DFT results

Compound & Functional & Remark & Reaction barrier measured from the adsorbed reactant [eV] \\
\hline
elementary step *SiN(CH$_3$)$_2$ → *N(CH$_3$)$_2$ + *Si on the Ni/Si-terminated (111) facet of NiSi & rev-vdW-DF2 & this method missed its lab check & 0.31 \\
reaction Ir(CH2CHCHCH2)(Cp)* → Ir(Cp)* + CH2CHCHCH2* on Ir(111) & RPBE//rev-vdW-DF2 & only an estimate, as no saddle converged; the reactant is unbound in this method, so this means little & 1.10 \\